{"formula": "Al₈Ni₄CuCo", "sg": "P2/m, No. 10", "xc": "r²SCAN", "ρ [g/cm3]": 5.220, "mean nearest-neighbour distance [angstrom]": 2.418, "a-axis lattice constant [angstrom]": 6.871, "unit-cell parameter b [angstrom]": 4.034, "lattice parameter c [angstrom]": 6.984, "∠(a, c) of the conventional cell [deg]": 109.7}
{"formula": "Cu₅Ag", "sg": "P2/m, No. 10", "xc": "GGA-PBEsol", "ρ [g/cm3]": 9.581, "mean nearest-neighbour distance [angstrom]": 2.518, "a-axis lattice constant [angstrom]": 4.452, "unit-cell parameter b [angstrom]": 2.632, "lattice parameter c [angstrom]": 6.297, "∠(a, c) of the conventional cell [deg]": 91.54}